First-principles data

## GePb3C3Sn in Cm
r²SCAN+SOC results
atomic volume: 20.7 A^3/atom